First-principles data

[DFT-PBEsol] monoclinic Ba2SiTeS3 (Cc): hole effective mass (harmonic mean over directions) = 0.550 m0, ΔH_mix relative to Ba2SiS4 (Ama2) and Ba2SiTe4 (Ama2) = -11.62 meV atom⁻¹
[r²SCAN+D4] chalcopyrite CdSiAs2 (I-42d): hole effective mass (harmonic mean over directions) = 0.161 m0
[DFT-r2SCAN] high-pressure δ-V2O5: hole effective mass (harmonic mean over directions) = 1.805 m0
[v2-sregTM] orthorhombic Ba4Se3Te (Pmmm): hole effective mass (harmonic mean over directions) = 0.522 m0
[DFT (LDA)] monoclinic NaHClBr (Cm): hole effective mass (harmonic mean over directions) = 1.750 m0
[HISS] monoclinic MgSn4ZnO6 (magnesium tin zinc oxide) (Cm), freestanding sheet, 2 layers (remark: doubtful): hole effective mass (harmonic mean over directions) = 1.391 m0
[DFT (LDA)] Bi2S2Se (R-3m): hole effective mass (harmonic mean over directions) = 0.232 m0
[DFT-r2SCAN] tetragonal BaIn2Po4 (I422): hole effective mass (harmonic mean over directions) = 0.219 m0, Voigt–Reuss–Hill shear modulus = 12.19 GPa, Hill Young's modulus EH = 30.59 GPa, C11 = 30.12 GPa, C12 = 14.57 GPa, C13 = 12.98 GPa
[r²SCAN+rVV10+SOC] rhombohedral Rb5AgAs2 (rubidium silver arsenide) (R-3m): hole effective mass (harmonic mean over directions) = 1.211 m0
[DFT (LDA)] ScBi2SbTe6 (Pm): hole effective mass (harmonic mean over directions) = 0.214 m0
[DFT-r2SCAN] cubic NaSr2O6At (Fm-3m): hole effective mass (harmonic mean over directions) = 1.419 m0
[DFT-PBEsol] tetragonal K2CuBrCl6 (I4/mmm) (remark: doubtful): hole effective mass (harmonic mean over directions) = 0.402 m0
[DFT-PBEsol] orthorhombic RbO4Br (Pnma) (remark: doubtful): hole effective mass (harmonic mean over directions) = 5.116 m0
[optB86b-vdW] MgCd3STe3 (P3m1): hole effective mass (harmonic mean over directions) = 0.227 m0
[DFT-r2SCAN] monoclinic Ca4Zn4AsP3H4 (Cm): hole effective mass (harmonic mean over directions) = 0.408 m0, ΔH_mix relative to CaZnPH (P63mc) and CaZnAsH (P63mc) = 1.848 meV atom⁻¹
[DFT-r2SCAN] monoclinic SnTiO3 (tin titanium oxide) (P21/m): hole effective mass (harmonic mean over directions) = 1.273 m0
[DFT-PBEsol] orthorhombic Hf2SnSiO8 (Imm2): hole effective mass (harmonic mean over directions) = 1.688 m0, Voigt–Reuss–Hill shear modulus = 99.54 GPa, Hill Young's modulus EH = 259.7 GPa, maximum phonon frequency at Γ (simulation cell) = 832.9 cm^-1, ΔH_mix relative to Sn3SiO8 (Immm) and Hf3SiO8 (Immm) = 20.47 meV atom⁻¹, νH = 0.304
[r²SCAN+D3(BJ)] monoclinic Sr2Ta2O7 (strontium tantalum oxide) (C2/m) (remark: doubtful): hole effective mass (harmonic mean over directions) = 1.740 m0
[TASK] Re2S3Se (P-1): hole effective mass (harmonic mean over directions) = 1.292 m0
[DFT-PBEsol] tetragonal AgAl2In3Se8 (silver aluminum indium selenide) (P-4): hole effective mass (harmonic mean over directions) = 0.869 m0, Voigt–Reuss–Hill shear modulus = 16.60 GPa, Hill Young's modulus EH = 42.78 GPa, maximum phonon frequency at Γ (simulation cell) = 383.2 cm^-1, ΔH_mix relative to AgIn5Se8 (P-42m) and AgAl5Se8 (P-42m) = -3.658 meV atom⁻¹, νH = 0.288
[r²SCAN+rVV10] orthorhombic CsCuCdSe2 (cesium copper cadmium selenide) (Cmme): hole effective mass (harmonic mean over directions) = 1.188 m0
[r²SCAN+D3(BJ)] rhombohedral ZnSe (zinc selenide) (R-3m): hole effective mass (harmonic mean over directions) = 0.421 m0; vs experimental value: ZnSe (zincblende, F-43m): hole mass 0.6 m_e
[HSEsol] tetragonal CdZnSi2As4 (I-4): hole effective mass (harmonic mean over directions) = 0.229 m0
[DFT-r2SCAN] Pb3S2Se (P21/m): hole effective mass (harmonic mean over directions) = 0.146 m0